{"formula": "ScMoC2", "sg": "No. 166", "xc": "r2SCAN", "ΔHf [eV atom⁻¹]": -0.44}
{"formula": "ScO(OH)", "sg": "Cmc21", "lab value": "ScO(OH) (orthorhombic): formation enthalpy -1093.3 kJ/mol (298 K)", "xc": "HSE06+D3", "ΔHf [eV atom⁻¹]": -2.79}